Q: What does B3LYP-D4/C-PCM with no outer waters give for [Ag(C3H4N2)(OH)] in water (linear, singlet, ligand bound by 1 ring N, protonated at ring N; ligand, in any protonation state: imidazole)?
A: The highest normal-mode frequency (harmonic) is 3800 cm^-1.

Q: What does B3LYP-D4/C-PCM with no outer waters give for [Cu(C2H3N3)(H2O)5]²⁺(aq) (octahedral, doublet, ligand bound by 1 ring N, protonated at ring N; ligand, in any protonation state: 1,2,4-triazole)?
A: The highest normal-mode frequency (harmonic) is 3839 cm^-1.

Task: estimate the B3LYP-D4/C-PCM with no outer waters result for [CrCl(OH)2(H2O)3] in water (oct., spin mult. 4).
Answer: highest normal-mode frequency (harmonic) 3816 cm^-1

Task: estimate the B3LYP-D4/C-PCM with no outer waters result for C6H5O⁻ dissolved in water (singlet; ligand, in any protonation state: phenolate).
Answer: highest normal-mode frequency (harmonic) 3185 cm^-1